According to r2SCAN with HSE06 band edges, a missing Te atom in carlfriesite (CaTe3O8) (on the 8f position with (x, y, z) = (0.22, 0.09, 0.86)) (remark: further charges may be stable) has a full width at half maximum of the emission band at room temperature for electron capture at charge -3 of 0.58 eV.

According to r2SCAN+rVV10 with HSE06 band edges, a missing Te atom in ordered Cd0.5Zn0.5Te [R3m] (3a (0, 0, 0.62)) has a ZPL energy for hole capture by the -2 charge state of 1.38 eV, a relaxation energy for hole capture in charge state -2 of 0.17 eV, an average phonon energy ⟨ħω⟩ for hole trapping at a defect of charge -2 of 17 meV, a crossing-point barrier for nonradiative multiphonon hole capture by the center in charge state -2 of 2.15 eV, an emission peak energy for radiative hole capture in charge state -2 of 1.21 eV and a PL FWHM (300 K, hole capture, initial charge -2) of 0.22 eV.

At the DFT-r2SCAN level, the (110) surface of AlTiNbO6 [P42nm] (ending in 3 O over Al2Ti2Nb2O6) shows an unoccupied surface-state position below the conduction band edge of 0.16 eV and a direction-averaged surface stress (tensile positive) of 1.0 N/m.

According to DFT-HSE06, the (01-12) surface of AgBiS2 [R-3m] (ending in half a plane of S over AgBi, from the bulk band edges) has a valence band maximum below the vacuum level of 5.6 eV.